Simulation summary

Within r²SCAN+rVV10, the ligand transfer F* + SiFCl3 → Cl* + SiF2Cl2, which hands Cl to a top Zr atom (originally bonded to 6 F) on ZrF4 (β polymorph), (100) surface (in-plane supercell area: 1.54 nm2) is found to have a Cl-Zr separation at the saddle point (bond formed in the reaction) of 2.62 Å, a Si-F separation at the saddle point (bond formed in the reaction) of 1.79 Å, a Si-Cl separation at the saddle point (bond broken in the reaction) of 2.39 Å, a F-Zr separation at the saddle point (bond broken in the reaction) of 2.14 Å and a lower bound on the barrier's imaginary frequency along the reaction coordinate at the transition state of 73 cm-1.